{"formula": "a-InGaZnO4 (cooling rate 3 K/ps)", "case": "Ga atom (bonded to 4 O; 3.83 Å from the defect) at an O vacancy (charge +2; the missing O was bonded to 1 In and 2 Ga; nearest metals Ga at 2.2 Å, In at 2.5 Å, Ga at 2.7 Å, Ga at 3.2 Å and In at 3.7 Å)", "xc": "r2SCAN", "remark": "not checked against measurements; a learned potential made the glass; includes a lasting rearrangement of the glass; without the cell's charged background, about 0.2 eV higher per unit of positive charge; with the core hole its sign may differ", "initial-state Ga 1s binding-energy shift (relative to its element's mean in the defect-free film) [eV]": -0.20, "initial-state Ga 1s binding-energy shift (relative to the same atom without the defect) [eV]": -0.13}